First-principles data

Within HSE06 on r2SCAN geometries, an O atom (bonded to 2 Ga and 1 Zn; 3.91 Å from the defect) at interstitial H (charge -1; as H on metal; nearest metals In at 1.9 Å, In at 2.0 Å, Zn at 3.3 Å, Zn at 3.3 Å and Ga at 3.3 Å) in amorphous InGaZnO₄ (remark: such values missed their lab check; a learned potential made the glass; usually not the lowest form at this charge) is found to have an electric quadrupole coupling constant C_Q of the O-17 nucleus of 5.86 MHz.